First-principles data

bare Rh(111), O atom (in CHO2; bonded to C, and to Rh of the surface) of reacted HCOOH (split into CHO2 (on Rh) and H (on Rh)), coverage 1.01 per nm² by RPBE ΔSCF on r²SCAN+rVV10 geometries (remark: not checked against measurements; other products may be lower) -> O 1s binding energy plus the adsorbate-free surface's work function minus the 1s binding energy of O bonded to C in gaseous HCOOH -2.87 eV
amorphous In-Zn-O with In:Zn = 1:3, O atom (bonded to 1 In and 3 Zn at 1.92 to 2.18 Å), quenched structure 1, no defects by r2SCAN (remark: such values missed their lab check; a learned potential made the glass) -> ¹⁷O C_Q 3.48 MHz, η (EFG) 0.34
hydroxylated monoclinic HfO2(-111), with 2.3 terminal OH and 2.3 bridging OH per nm², band of the bend of OH bonded to two Hf (the higher in wavenumber of 2 such; 2 modes per cell) at the reacting site before the step O-H* + HfCl4 → O-HfCl3* + HCl, 1.3 nm² cell by PBEsol (remark: not checked against measurements; rough, from few k-points) -> per-cell infrared absorption intensity summed over x and y in the surface plane 200 km/mol
non-crystalline In–Ga–Zn oxide with [In]:[Ga]:[Zn] = 1:1:2, O atom (bonded to 2 In and 2 Zn; 3.46 Å from the defect) at interstitial H (charge +1; as a hydroxyl; nearest metals Zn at 2.2 Å, Zn at 2.5 Å, Zn at 2.5 Å, In at 2.7 Å and Zn at 3.1 Å) by LAK on r²SCAN geometries (remark: such values missed their lab check; a learned potential made the glass) -> ¹⁷O C_Q 2.36 MHz
amorphous InGaZnO4 with a low mass density of 4.75 g cm⁻³, O atom (bonded to 1 In, 1 Ga and 2 Zn; 2.91 Å from the defect) at interstitial H (charge +1; as a hydroxyl; nearest metals In at 2.6 Å, In at 2.6 Å, Zn at 2.8 Å, In at 2.8 Å and Zn at 3.0 Å) by LAK on r²SCAN geometries (remark: such values missed their lab check; a learned potential made the glass; the sign means little, as η is near 1) -> ¹⁷O C_Q -1.87 MHz
the intermediate in the aqueous oxidation of the Si-Si bond of Si(GeH3)2(OH)-SiH3 (a cluster model of SiGe) by HO2⁻, 3 further explicit waters, etchant at 1 mol/L, multistep oxidation; at this point: adduct by B3LYP-D4/C-PCM -> interatomic distance r(Si-Si) for the bond to the departing group 2.362 Å
H-terminated Si(001)-(2×1), band of the rock of GeH2 bonded to two Si (one mode per cell) at the reacting site before the step H* + H* → H2(g) (with one atom from each of two neighbouring top atoms that aren't dimerised (GeH-H and GeH-H); each site atom also has an outer H), A_cell = 2.4 nm² by rev-vdW-DF2 (remark: not checked against measurements; less sure, as it couples to atoms that were held) -> IIR per cell (E ⊥ surface) 0.1 km/mol
TiClI⁻ formation by electron attachment to gas-phase TiCl2I with loss of a neutral chlorine atom by r²SCAN-D4//ωB97X-D3(BJ) (remark: not checked against measurements; a ground state's spin is unsure) -> thermochemical threshold Eth(0 K) 3.06 eV
N on O's site in amorphous In-Ga-Zn oxide (In:Ga:Zn = 1:1:4), mean over sites by DD-PBE0 (remark: a learned potential made the glass; not checked against measurements, and a related check on crystals missed; the sites that gave a value needn't be typical) -> reaction energy Er for occupying the vacant O site from ½N2 (charge state going from 0 to -1, electron chemical potential at the CBM, negative if downhill) -0.04 eV, reaction energy Er for occupying the vacant O site from ½N2 (charge state going from +2 to -1, electron chemical potential at the CBM, negative if downhill) -1.25 eV
hydrogenated a-C containing 36 atom % H (C96H54 supercell), one H2O molecule, at the TS in the bottleneck ring (17 C) of one supercell, centered 1.56 Å from the nearest atom of the undistorted network, nearest contact 1.92 Å (O–H) by r²SCAN+rVV10 (remark: the glass is a bond-switching model; for the intact gas, which may also react with the glass) -> QTAIM charge of the molecule -0.03 e, largest bond distance within the molecule 0.975 Å, maximum atomic displacement of the glass 0.58 Å, glass deformation energy E_def 0.52 eV
the reaction Al(C2H5)2(EtCp)* → Al(C2H5)(EtCp)* + C2H5* on Al-terminated RuAl(100) by r²SCAN+rVV10//rev-vdW-DF2 (remark: the same calculation in rev-vdW-DF2 missed its lab check) -> reaction barrier measured from the adsorbed reactant 0.86 eV, apparent activation barrier, referenced to the gas-phase reactant -0.86 eV
β-silicon nitride, complex of Ge incorporated on the Si sublattice and a H interstitial defect, charge -1, Cs symmetry, local vibrational mode: the highest of 2, mainly a stretch of N-H by r2SCAN -> harmonic wavenumber 3537 cm^-1, harmonic wavenumber with deuterium substituted for the hydrogen atom of the defect 2582 cm^-1, harmonic wavenumber after ¹⁴N → ¹⁵N isotope substitution at an N site 1.01 Å from the defect H atom 3530 cm^-1
alpha-quartz SiO2 (P3221), interstitial Ir, net spin 0 μB at charge +3 and 1 μB at charge +2, in a metastable form at charge +2 by DD-r²SCAN (remark: a lower electronic state was found; an unsure charge correction; such values missed their lab check) -> Franck–Condon relaxation energy in charge state +3 after a vertical transition from charge state +2 1.79 eV, Huang–Rhys factor for lattice relaxation after the charge-state change +2 → +3, evaluated in charge state +3 78, energy of the effective phonon mode at charge +3, 1D configuration coordinate for the +3/+2 transition 19 meV, Franck–Condon relaxation energy in charge state +2 after a vertical transition from charge state +3 1.85 eV, Huang–Rhys factor for lattice relaxation after the charge-state change +3 → +2, evaluated in charge state +2 100, energy of the effective phonon mode at charge +2, 1D configuration coordinate for the +3/+2 transition 16 meV
theta-alumina, complex of N incorporated on the O sublattice and an Al vacancy, ground-state structure at each charge state q by DD-r²SCAN (remark: the supercell may bias an open shell's anisotropy; not checked against measurements) -> dΔE_f/dε for (001) in-plane biaxial strain (positive in tension), q = -2, εF = 0 at the VBM 155 meV/%, dE^f/dε under [100] uniaxial tension, charge state -2, EF = EV -43 meV/%
B4C (Cm), interstitial W by DD-RSH-CAM (remark: a lower state may be missing; spin-orbit coupling matters here, and is left out; less sure for a partly filled d or f shell; a charge may not be stable; this method missed its lab check) -> (2+/+) double donor level above the valence band 1.60 eV, (2+/+) double donor level below the conduction band 2.41 eV, (+/0) donor level above the valence band 1.66 eV, (+/0) donor level below the conduction band 2.36 eV, (2-/3-) triple acceptor level above the valence band 3.79 eV, (2-/3-) triple acceptor level below the conduction band 0.22 eV
polar Pca2₁ ZrO2 containing Pb on 6.25% of cation sites together with compensating O-site vacancies on 3.12% of O sites, cell and ions relaxed to zero stress, single Zr30Pb2O62 SQS cell by r²SCAN+rVV10 -> average volume per cation 34.27 Å³, ⟨δ_polar⟩ of the anions from fluorite sites 0.284 Å